Compound & System & Functional & Remark & Lower limit of the ALD temperature window (scanned from 50 to 400 °C) [°C] \\
\hline
thermal ALD of RhSi on Si-terminated MnP-type RhSi(011) (axes b < a < c) from Rh(CH2CHCH2)3, then SiH4 & doses: 10 Pa for 2 s then 100 Pa for 10 s, with 5 s purges & a mean-field microkinetic model on optB88-vdW//rev-vdW-DF2 (worse than guessing on published processes) & this model missed its lab check; growth from the precursor alone may be false; the precursor already loosens a ligand as it lands; the model has no sink for the precursor's carbon, so any that stays limits growth; near this end, the deposit may be partly another silicide or the metal & 50 \\